DFT results

Task: estimate the MACE-MPA-0 (machine-learned potential) result for SnGe2C in R3m.
Answer: bulk modulus B 92 GPa

Task: estimate the LDA result for AlInScN3 in P3m1, No. 156.
Answer: bulk modulus B 227 GPa

Task: estimate the RPBE result for MgSnN2 (magnesium tin nitride) in P3m1, No. 156.
Answer: bulk modulus B 100 GPa

Q: What does PET-OMat-S (machine-learned potential) give for InBNSb in P3m1, No. 156?
A: The bulk modulus B is 81 GPa.